| formula | space group | system | method | remark | result |
|---|---|---|---|---|---|
| PtSeTe | P3m1 | (11-20) surface, 3.9 Å film | rev-vdW-DF2 | doubtful: it includes the strain energy of another functional's geometry | surface energy 0.85 J/m2 |
| Al2Cu | - | (101) film, about 10 Å thick, with Ir for the outermost Cu | GGA-PBE | - | mean distance to the nearest neighbour 2.487 Å; height between the outermost atoms 8.579 Å; distance from a replaced site to the nearest atom of the rest of the film 2.479 Å |